crystal	symmetry	case	functional	remark	result
wurtzite AlN	#186	Hf_Al–Ge_Al complex, most stable configuration of each charge state	DFT-r2SCAN	not checked against measurements	lowest principal value of the force dipole tensor at defect charge q = 0 (positive when it dilates the crystal) 11.2 eV; second-largest principal component of the elastic dipole tensor for charge state 0 (positive if the defect expands the lattice) 19.0 eV; highest principal component of the elastic dipole tensor, P_max (charge state 0, positive for expansion of the host) 26.8 eV
sapphire (Al2O3)	-	Zr_Al–Hf_Al complex, most stable configuration of each charge state	DD-r2SCAN	the supercell may bias an open shell's anisotropy; not checked against measurements	lowest principal value of the defect elastic dipole, q = +1, Fermi energy at the valence-band maximum (expansion positive) 34.4 eV; intermediate principal double-force moment of the defect (elastic dipole, positive = expansive), charge +1, Fermi level at the top of the valence band 39.2 eV; maximum eigenvalue of the elastic dipole tensor Pij for q = +1 and EF = E_VBM (positive = expansive) 39.2 eV
wurtzite GaN	-	In_Ga–B_Ga complex, most stable configuration of each charge state	DFT-HSE06	not checked against measurements	lowest principal value of the force dipole tensor at defect charge q = 0 (positive when it dilates the crystal) -8.7 eV; second-largest principal component of the elastic dipole tensor for charge state 0 (positive if the defect expands the lattice) -8.1 eV; highest principal component of the elastic dipole tensor, P_max (charge state 0, positive for expansion of the host) -7.0 eV
bixbyite In2O3	#206	N_O–Ga_In complex, most stable configuration of each charge state	DFT-r2SCAN	not checked against measurements	lowest principal value of the defect elastic dipole, q = +1, Fermi energy at the valence-band maximum (expansion positive) -12.6 eV; intermediate principal double-force moment of the defect (elastic dipole, positive = expansive), charge +1, Fermi level at the top of the valence band -4.3 eV; maximum eigenvalue of the elastic dipole tensor Pij for q = +1 and EF = E_VBM (positive = expansive) 3.3 eV
wurtzite ZnO	#186	Pd_Zn defect, most stable configuration of each charge state	HSEsol	not checked against measurements	lowest principal value of the force dipole tensor at defect charge q = 0 (positive when it dilates the crystal) 2.9 eV; second-largest principal component of the elastic dipole tensor for charge state 0 (positive if the defect expands the lattice) 3.6 eV; highest principal component of the elastic dipole tensor, P_max (charge state 0, positive for expansion of the host) 8.2 eV
zincblende ZnS	-	Vac_S–Na_Zn complex, most stable configuration of each charge state	DD-r2SCAN	not checked against measurements	lowest principal value of the defect elastic dipole, q = -1, Fermi energy at the valence-band maximum (expansion positive) -9.7 eV; intermediate principal double-force moment of the defect (elastic dipole, positive = expansive), charge -1, Fermi level at the top of the valence band -9.7 eV; maximum eigenvalue of the elastic dipole tensor Pij for q = -1 and EF = E_VBM (positive = expansive) -2.8 eV
4H-SiC	-	Cl_C–B_Si complex, most stable configuration of each charge state	DFT-r2SCAN	not checked against measurements	lowest principal value of the defect elastic dipole, q = +2, Fermi energy at the valence-band maximum (expansion positive) -2.9 eV; intermediate principal double-force moment of the defect (elastic dipole, positive = expansive), charge +2, Fermi level at the top of the valence band 6.1 eV; maximum eigenvalue of the elastic dipole tensor Pij for q = +2 and EF = E_VBM (positive = expansive) 13.3 eV
monoclinic HfO2	-	Y_Hf–C_O complex, most stable configuration of each charge state	DFT-HSE06	the supercell may bias an open shell's anisotropy; not checked against measurements	lowest principal value of the defect elastic dipole, q = +2, Fermi energy at the valence-band maximum (expansion positive) -0.3 eV; intermediate principal double-force moment of the defect (elastic dipole, positive = expansive), charge +2, Fermi level at the top of the valence band 11.1 eV; maximum eigenvalue of the elastic dipole tensor Pij for q = +2 and EF = E_VBM (positive = expansive) 13.3 eV
zincblende InP	#216	H_i–Se_P complex, most stable configuration of each charge state	DFT-HSE06	the pair may not be bound	lowest principal value of the defect elastic dipole, q = +2, Fermi energy at the valence-band maximum (expansion positive) 9.0 eV; intermediate principal double-force moment of the defect (elastic dipole, positive = expansive), charge +2, Fermi level at the top of the valence band 9.8 eV; maximum eigenvalue of the elastic dipole tensor Pij for q = +2 and EF = E_VBM (positive = expansive) 12.4 eV
hafnon (HfSiO4)	-	Ni_i defect, lowest-energy structure on the migration pathway	DFT-HSE06	the supercell may bias an open shell's anisotropy; not checked against measurements	lowest principal value of the defect elastic dipole, q = +2, Fermi energy at the valence-band maximum (expansion positive) 6.9 eV; intermediate principal double-force moment of the defect (elastic dipole, positive = expansive), charge +2, Fermi level at the top of the valence band 7.9 eV; maximum eigenvalue of the elastic dipole tensor Pij for q = +2 and EF = E_VBM (positive = expansive) 16.8 eV
low quartz (SiO2)	-	Zr_Si–Sn_Si complex, most stable configuration of each charge state	DD-r2SCAN	the supercell may bias an open shell's anisotropy; not checked against measurements	lowest principal value of the defect elastic dipole, q = +1, Fermi energy at the valence-band maximum (expansion positive) -3.6 eV; intermediate principal double-force moment of the defect (elastic dipole, positive = expansive), charge +1, Fermi level at the top of the valence band 1.6 eV; maximum eigenvalue of the elastic dipole tensor Pij for q = +1 and EF = E_VBM (positive = expansive) 12.0 eV
rutile GeO2	P42/mnm	Ga on Ge's site next to N on O's site, in its lowest form at each charge	DFT-r2SCAN	depends on the cell's size; not checked against measurements	lowest principal value of the defect elastic dipole, q = +4, Fermi energy at the valence-band maximum (expansion positive) 18.3 eV; intermediate principal double-force moment of the defect (elastic dipole, positive = expansive), charge +4, Fermi level at the top of the valence band 24.4 eV; maximum eigenvalue of the elastic dipole tensor Pij for q = +4 and EF = E_VBM (positive = expansive) 35.5 eV
HfZrO4	Pc	Al on Zr's site next to Y on Hf's site, an ordered alloy, in its lowest form at each charge	DFT-HSE06	not checked against measurements	lowest principal value of the force dipole tensor at defect charge q = 0 (positive when it dilates the crystal) 4.2 eV; second-largest principal component of the elastic dipole tensor for charge state 0 (positive if the defect expands the lattice) 11.0 eV; highest principal component of the elastic dipole tensor, P_max (charge state 0, positive for expansion of the host) 11.7 eV
monoclinic ZrO2	-	Vac_O–Y_Zr complex, most stable configuration of each charge state	DFT-r2SCAN	the supercell may bias an open shell's anisotropy; not checked against measurements	lowest principal value of the force dipole tensor at defect charge q = 0 (positive when it dilates the crystal) 3.6 eV; second-largest principal component of the elastic dipole tensor for charge state 0 (positive if the defect expands the lattice) 4.0 eV; highest principal component of the elastic dipole tensor, P_max (charge state 0, positive for expansion of the host) 7.7 eV
rhombohedral LaAlO3	R-3c	Sc on Al's site, in its lowest form at each charge	DD-r2SCAN	rough, as the host's stress is far from linear; the supercell may bias an open shell's anisotropy; not checked against measurements	lowest principal value of the defect elastic dipole, q = +1, Fermi energy at the valence-band maximum (expansion positive) 10.9 eV; intermediate principal double-force moment of the defect (elastic dipole, positive = expansive), charge +1, Fermi level at the top of the valence band 20.6 eV; maximum eigenvalue of the elastic dipole tensor Pij for q = +1 and EF = E_VBM (positive = expansive) 21.7 eV
A-type La2O3	-	Zr_La–Ge_La complex, most stable configuration of each charge state	DFT-HSE06	not checked against measurements	lowest principal value of the defect elastic dipole, q = +2, Fermi energy at the valence-band maximum (expansion positive) -17.3 eV; intermediate principal double-force moment of the defect (elastic dipole, positive = expansive), charge +2, Fermi level at the top of the valence band -13.8 eV; maximum eigenvalue of the elastic dipole tensor Pij for q = +2 and EF = E_VBM (positive = expansive) 4.9 eV
CuAu-type In0.5Ga0.5As	-	In_As defect, ordered alloy, ground-state structure in each charge state	DFT-HSE06	the spin is unsure; not checked against measurements	lowest principal value of the defect elastic dipole, q = +1, Fermi energy at the valence-band maximum (expansion positive) -1.2 eV; intermediate principal double-force moment of the defect (elastic dipole, positive = expansive), charge +1, Fermi level at the top of the valence band 6.2 eV; maximum eigenvalue of the elastic dipole tensor Pij for q = +1 and EF = E_VBM (positive = expansive) 14.3 eV
beta-Ga2O3	#12	Vac_O–Zn_Ga complex, most stable configuration of each charge state	DFT-r2SCAN	not checked against measurements	lowest principal value of the defect elastic dipole, q = -1, Fermi energy at the valence-band maximum (expansion positive) -6.4 eV; intermediate principal double-force moment of the defect (elastic dipole, positive = expansive), charge -1, Fermi level at the top of the valence band 1.4 eV; maximum eigenvalue of the elastic dipole tensor Pij for q = -1 and EF = E_VBM (positive = expansive) 2.7 eV
bixbyite Y2O3	-	C_i defect, lowest-energy structure on the migration pathway	DFT-HSE06	a rival form or path lies close; not checked against measurements	lowest principal value of the defect elastic dipole, q = -2, Fermi energy at the valence-band maximum (expansion positive) 6.0 eV; intermediate principal double-force moment of the defect (elastic dipole, positive = expansive), charge -2, Fermi level at the top of the valence band 8.6 eV; maximum eigenvalue of the elastic dipole tensor Pij for q = -2 and EF = E_VBM (positive = expansive) 20.5 eV
zincblende GaSb	-	Cr_Ga defect, most stable configuration of each charge state	DFT-HSE06	not checked against measurements	lowest principal value of the defect elastic dipole, q = -1, Fermi energy at the valence-band maximum (expansion positive) -1.9 eV; intermediate principal double-force moment of the defect (elastic dipole, positive = expansive), charge -1, Fermi level at the top of the valence band 2.9 eV; maximum eigenvalue of the elastic dipole tensor Pij for q = -1 and EF = E_VBM (positive = expansive) 2.9 eV
cubic BN	-	Si_i defect, lowest-energy structure on the migration pathway	DFT-r2SCAN	a rival form or path lies close; not checked against measurements	lowest principal value of the defect elastic dipole, q = +2, Fermi energy at the valence-band maximum (expansion positive) 35.6 eV; intermediate principal double-force moment of the defect (elastic dipole, positive = expansive), charge +2, Fermi level at the top of the valence band 36.6 eV; maximum eigenvalue of the elastic dipole tensor Pij for q = +2 and EF = E_VBM (positive = expansive) 63.4 eV